DFT results

## Co₈₄Y₁₆ glass
DFT-r2SCAN results
remark: a learned potential made the glass; this method failed its lab check
lattice thermal conductivity at room temperature: 0.73 W/m-K

## B₁₃.₃Cu₁Fe₈₂.₆Si₃.₁ glass
DFT-r2SCAN results
remark: a learned potential made the glass; this method failed its lab check
lattice thermal conductivity at room temperature: 0.97 W/m-K

## amorphous Fe84B11Co5
DFT-r2SCAN results
remark: a learned potential made the glass; this method failed its lab check
lattice thermal conductivity at room temperature: 0.94 W/m-K

## Fe₀.₇B₀.₃ glass
DFT-r2SCAN results
remark: a learned potential made the glass; this method failed its lab check
lattice thermal conductivity at room temperature: 0.87 W/m-K

## amorphous Co55Fe35B10
DFT-r2SCAN results
remark: a learned potential made the glass; this method failed its lab check
lattice thermal conductivity at room temperature: 0.97 W/m-K

## B₆Co₇₅Ga₁₂Zr₇ glass
DFT-r2SCAN results
remark: a learned potential made the glass; this method failed its lab check
lattice thermal conductivity at room temperature: 0.85 W/m-K

## amorphous Co56Fe23B21
DFT-r2SCAN results
remark: a learned potential made the glass; this method failed its lab check
lattice thermal conductivity at room temperature: 0.91 W/m-K

## B₃₂Co₁₆Fe₅₂ glass
DFT-r2SCAN results
remark: a learned potential made the glass; this method failed its lab check
lattice thermal conductivity at room temperature: 0.88 W/m-K

## Co₆₃Fe₁₁Y₁₂Zr₁₄ glass
DFT-r2SCAN results
remark: a learned potential made the glass; this method failed its lab check
lattice thermal conductivity at room temperature: 0.71 W/m-K

## B₁₇Fe₆₈Ti₁₅ glass
DFT-r2SCAN results
remark: a learned potential made the glass; this method failed its lab check
lattice thermal conductivity at room temperature: 0.89 W/m-K

## Co₅₀Fe₂₁Nb₁₂Ti₁₇ glass
DFT-r2SCAN results
remark: a learned potential made the glass; some cells are partly ordered; this method failed its lab check
lattice thermal conductivity at room temperature: 0.88 W/m-K

## B₂₂Fe₇₀Nb₈ glass
DFT-r2SCAN results
remark: a learned potential made the glass; this method failed its lab check
lattice thermal conductivity at room temperature: 0.85 W/m-K

## B₁₅Co₇₃Ga₁₂ glass
DFT-r2SCAN results
remark: a learned potential made the glass; this method failed its lab check
lattice thermal conductivity at room temperature: 0.90 W/m-K

## amorphous Fe52Ni24B12Co12
DFT-r2SCAN results
remark: a learned potential made the glass; some cells are partly ordered; this method failed its lab check
lattice thermal conductivity at room temperature: 0.93 W/m-K

## B₂₁Co₁₆Fe₅₈Zr₅ glass
DFT-r2SCAN results
remark: a learned potential made the glass; this method failed its lab check
lattice thermal conductivity at room temperature: 0.84 W/m-K

## Fe₇₈P₂₂ glass
DFT-r2SCAN results
remark: a learned potential made the glass; this method failed its lab check
lattice thermal conductivity at room temperature: 0.88 W/m-K

## amorphous Co74B20P6
DFT-r2SCAN results
remark: a learned potential made the glass; this method failed its lab check
lattice thermal conductivity at room temperature: 0.92 W/m-K

## B₁₀Co₂₄Fe₆₆ glass
DFT-r2SCAN results
remark: a learned potential made the glass; this method failed its lab check
lattice thermal conductivity at room temperature: 0.96 W/m-K

## amorphous Fe57B20Nb13Co10
DFT-r2SCAN results
remark: a learned potential made the glass; this method failed its lab check
lattice thermal conductivity at room temperature: 0.82 W/m-K

## amorphous Co81Hf10Zr9
DFT-r2SCAN results
remark: a learned potential made the glass; this method failed its lab check
lattice thermal conductivity at room temperature: 0.69 W/m-K